{"compound": "intermetallic VCo2Ni", "space_group": "R-3m", "method": "r2SCAN", "Bader partial charge averaged over V sites [e]": 1.12, "Bader partial charge averaged over Co sites [e]": -0.36, "Bader partial charge averaged over Ni sites [e]": -0.40}
{"compound": "Co3OF5", "space_group": "Cm", "method": "r2SCAN+U", "Bader partial charge averaged over Co sites [e]": 1.63, "Bader partial charge averaged over O sites [e]": -1.04, "Bader partial charge averaged over F sites [e]": -0.77}
{"compound": "Cr(N2H5)2(SO4)2", "space_group": "P-1", "method": "r2SCAN+rVV10", "Bader partial charge averaged over Cr sites [e]": 1.51, "Bader partial charge averaged over N sites [e]": -0.81, "Bader partial charge averaged over H sites [e]": 0.50, "Bader partial charge averaged over S sites [e]": 4.05, "Bader partial charge averaged over O sites [e]": -1.43}
{"compound": "intermetallic RuRh2Al8", "space_group": "Immm", "method": "r2SCAN", "Bader partial charge averaged over Ru sites [e]": -3.46, "Bader partial charge averaged over Rh sites [e]": -4.31, "Bader partial charge averaged over Al sites [e]": 1.51}
{"compound": "tin telluride SnTe2", "space_group": "I4/mmm", "method": "r2SCAN+rVV10", "Bader partial charge averaged over Sn sites [e]": 0.73, "Bader partial charge averaged over Te sites [e]": -0.36}
{"compound": "YFeGe", "space_group": "I4/mmm", "method": "r2SCAN", "Bader partial charge averaged over Y sites [e]": 1.51, "Bader partial charge averaged over Fe sites [e]": 0.04, "Bader partial charge averaged over Ge sites [e]": -1.55}
{"compound": "lanthanum gallium bromide LaGa2Br5", "space_group": "C2/c", "method": "r2SCAN+rVV10", "Bader partial charge averaged over La sites [e]": 2.01, "Bader partial charge averaged over Ga sites [e]": 0.66, "Bader partial charge averaged over Br sites [e]": -0.67}
{"compound": "TaSn2", "space_group": "Fddd", "method": "r2SCAN", "Bader partial charge averaged over Ta sites [e]": 0.59, "Bader partial charge averaged over Sn sites [e]": -0.29}
{"compound": "YIr3Si2", "space_group": "Imma", "method": "r2SCAN", "Bader partial charge averaged over Y sites [e]": 1.86, "Bader partial charge averaged over Ir sites [e]": -1.39, "Bader partial charge averaged over Si sites [e]": 1.15}
{"compound": "lithium gallium chloride LiGaCl4", "space_group": "I-4", "method": "r2SCAN+rVV10", "Bader partial charge averaged over Li sites [e]": 0.90, "Bader partial charge averaged over Ga sites [e]": 1.65, "Bader partial charge averaged over Cl sites [e]": -0.64}
{"compound": "intermetallic Ag2Au3Sn2", "space_group": "P-1", "method": "r2SCAN", "Bader partial charge averaged over Ag sites [e]": 0.02, "Bader partial charge averaged over Au sites [e]": -0.43, "Bader partial charge averaged over Sn sites [e]": 0.62}
{"compound": "gallium germanide Ga8Ge", "space_group": "Fmmm", "method": "r2SCAN", "Bader partial charge averaged over Ga sites [e]": 0.03, "Bader partial charge averaged over Ge sites [e]": -0.22}